Simulation summary

compound & symmetry & case & functional & remark & result \\
\hline
tetragonal Mg$_{3}$Y$_{2}$ & P4/mmm, #123 & (110)-oriented surface, 7.9 Å thick & HSE06 & doubtful: it includes the strain energy of another functional's geometry & E$_{surf}$ 0.94 J/m^2 \\
tetragonal SrMg$_{2}$PtIn & I4mm, #107 & - & PET-OMAD-S (machine-learned potential) & without LO-TO splitting & maximum zone-center phonon frequency (no LO-TO splitting) 266 cm-1 \\
orthorhombic EuS$_{2}$ & Immm, #71 & - & HSE06 & - & net magnetization 2.00 μ_B/atom \\
Au7Cd2Ga2 & C2/m & - & SevenNet-0 (machine-learned potential) & - & E$_{f}$ -0.17 eV per atom \\